PBE gives CaZnHf₂O₄F₄ [No. 8] (remark: doubtful: it includes the strain energy of another functional's geometry) an energy of mixing from CaHfO2F2 and ZnHfO2F2 in the R3m structure of -17.36 meV/atom.